When Sr2TiRuO6 (space group I4/m) (at 10 GPa) is calculated with r2SCAN, the density of states within about 0.2 eV of the Fermi energy is 0.201 states/eV per atom, the electron spin polarization in an energy window around EF is -100 % and the largest local magnetic moment (spin contribution) is 1.227 μB. We ran HSE06 on L12 Fe3Pt (space group Pm-3m, No. 221) (biaxially strained by +3% in the (111) plane) and found that its density of states within about 0.2 eV of the Fermi energy is 0.265 states/eV per atom, its electron spin polarization in an energy window around EF is -31.88 % and its largest local magnetic moment (spin contribution) is 3.279 μB. Experiment gives unstrained Fe3Pt (ordered fcc, Pm-3m) an ordered moment of 2.7 μB (for Fe). When PtRh2Al4 (space group Cmmm, No. 65) is calculated with HSE06, the density of states within about 0.2 eV of the Fermi energy is 0.248 states/eV per atom. We ran r2SCAN on YNi2Si2 (space group I4/mmm) (-1% biaxial strain in the (110) plane) and found that its density of states within about 0.2 eV of the Fermi energy is 0.567 states/eV per atom, its elastic strain energy is 2.347 meV atom⁻¹ and its half-trace of the in-plane stress tensor (compression negative) is -2.494 GPa. When Tl4Bi (space group P-3m1, No. 164) is calculated with BEEF-vdW, the density of states within about 0.2 eV of the Fermi energy is 0.549 states/eV per atom. When CaRuAl2 (space group P4/mmm, No. 123) is calculated with WC, the density of states within about 0.2 eV of the Fermi energy is 0.360 states/eV per atom and the mean magnitude of the group velocity on the Fermi surface is 4.568 10⁵ m/s. When Sc2AgSi2 (space group P4/mbm, No. 127) is calculated with LDA, the density of states within about 0.2 eV of the Fermi energy is 0.505 states/eV per atom. When AuPd4 (space group I4/mmm) is calculated with HSEsol, the density of states within about 0.2 eV of the Fermi energy is 0.793 states/eV per atom. We ran HISS on ZrPSe (space group Immm, No. 71) and found that its density of states within about 0.2 eV of the Fermi energy is 0.120 states/eV per atom. We ran PBEsol on HfZrTi2As2 (space group I4mm) (at 10 GPa) and found that its density of states within about 0.2 eV of the Fermi energy is 0.477 states/eV per atom. We ran optB88-vdW on CsZn4BiAs2 (space group P4/mmm, No. 123) (1 GPa) and found that its density of states within about 0.2 eV of the Fermi energy is 0.143 states/eV per atom. We ran PBEsol on TiAgCo4 (space group F-43m) (remark: doubtful) and found that its density of states within about 0.2 eV of the Fermi energy is 1.359 states/eV per atom, its electron spin polarization in an energy window around EF is -66.67 %, its G_VRH is 80.10 GPa, its isotropic Young's modulus in the Voigt–Reuss–Hill (VRH) scheme is 210.1 GPa, its elastic modulus C11 is 276.9 GPa and its elastic modulus C12 is 139.9 GPa. When Mg2TiNbO6 (space group R3, No. 146) is calculated with PBEsol, the density of states within about 0.2 eV of the Fermi energy is 0.427 states/eV per atom, the electron spin polarization in an energy window around EF is 83.35 % and the largest local magnetic moment (spin contribution) is 0.395 μB. We ran vdW-DF-cx on V2CP2 (space group C2/m, No. 12) and found that its density of states within about 0.2 eV of the Fermi energy is 0.419 states/eV per atom. We ran PBEsol+SOC on TaPd (space group P4/nmm, No. 129) and found that its density of states within about 0.2 eV of the Fermi energy is 0.556 states/eV per atom and its mean magnitude of the group velocity on the Fermi surface is 4.361 10⁵ m/s. We ran HISS on CaCu2SiP (space group I4mm, No. 107) and found that its density of states within about 0.2 eV of the Fermi energy is 0.152 states/eV per atom. We ran AM05 on ordered InAs0.2Sb0.8 (space group R3m, No. 160) and found that its density of states within about 0.2 eV of the Fermi energy is 0.048 states/eV per atom. When Zr2AuZn (space group P4mm) is calculated with AM05, the density of states within about 0.2 eV of the Fermi energy is 0.402 states/eV per atom and the mean magnitude of the group velocity on the Fermi surface is 4.857 10⁵ m/s. When ordered LaP0.5Sb0.5 (space group P4/mmm, No. 123) (cell parameters taken from La2AsSb) is calculated with PBEsol, the density of states within about 0.2 eV of the Fermi energy is 0.110 states/eV per atom. When Ga2C (space group P6_3/mmc, No. 194) is calculated with r2SCAN, the density of states within about 0.2 eV of the Fermi energy is 0.063 states/eV per atom. When LaAu2Pb2 (space group I4/mmm, No. 139) is calculated with r2SCAN, the density of states within about 0.2 eV of the Fermi energy is 0.345 states/eV per atom. When CuSn2Sb (space group R-3m, No. 166) is calculated with HSE06, the density of states within about 0.2 eV of the Fermi energy is 0.434 states/eV per atom and the mean magnitude of the group velocity on the Fermi surface is 10.03 10⁵ m/s. When Sc2GaP (space group Cmcm) (+1% biaxial strain in the (001) plane, other dimensions held) is calculated with optPBE-vdW, the density of states within about 0.2 eV of the Fermi energy is 0.584 states/eV per atom, the elastic strain energy is 2.019 meV atom⁻¹ and the half-trace of the in-plane stress tensor (compression negative) is 1.728 GPa. We ran HISS+SOC on La2AuSi (space group Amm2, No. 38) and found that its density of states within about 0.2 eV of the Fermi energy is 0.655 states/eV per atom and its mean magnitude of the group velocity on the Fermi surface is 3.028 10⁵ m/s. When CaLaIn4 (space group Imm2, No. 44) is calculated with HSE06, the density of states within about 0.2 eV of the Fermi energy is 0.439 states/eV per atom, the G_VRH is 26.55 GPa, the isotropic Young's modulus in the Voigt–Reuss–Hill (VRH) scheme is 67.47 GPa, the isotropic Poisson ratio (VRH) is 0.271, the longitudinal sound speed in the polycrystalline material is 3.658 km s⁻¹ and the polycrystalline transverse sound velocity is 2.051 km s⁻¹. When Mn3Ru (space group Pm-3m) is calculated with GAM (remark: doubtful: a missing or small moment may come from starting with too little spin, or none), the density of states within about 0.2 eV of the Fermi energy is 1.672 states/eV per atom. We ran LDA on orthorhombic NiGe (space group Pnma, No. 62) (+2% axial strain along [001] at fixed cross-section) and found that its density of states within about 0.2 eV of the Fermi energy is 0.320 states/eV per atom, its elastic strain energy is 3.321 meV atom⁻¹ and its uniaxial stress (tension positive) is 3.978 GPa. We ran SG4 on Ba2Ag3In (space group Cm, No. 8) and found that its density of states within about 0.2 eV of the Fermi energy is 0.598 states/eV per atom. When CaAuHg3 (space group I4mm, No. 107) is calculated with HSE12s, the density of states within about 0.2 eV of the Fermi energy is 0.389 states/eV per atom. We ran MS-PBEl on Ta3In (space group Pm-3n, No. 223) and found that its density of states within about 0.2 eV of the Fermi energy is 1.384 states/eV per atom. When NbAg4 (space group I4/m, No. 87) (-3% (001) biaxial strain, out-of-plane dimension fixed) is calculated with PBEsol, the density of states within about 0.2 eV of the Fermi energy is 0.845 states/eV per atom, the elastic strain energy is 30.79 meV atom⁻¹ and the half-trace of the in-plane stress tensor (compression negative) is -10.93 GPa. We ran r2SCAN+SOC on TiNb2CN2 (space group P-3m1) and found that its density of states within about 0.2 eV of the Fermi energy is 0.440 states/eV per atom.